Simulation summary

PBE predicts that W3MoSi8 (space group Cmmm, #65) has a lattice constant a of 4.563 Å, a b of 7.869 Å, a cell parameter along the c axis of 9.124 Å, a theoretical density of 8.841 g/cc, an average nearest-neighbor distance ⟨dNN⟩ of 2.609 Å and a shortest interatomic distance of 2.600 Å.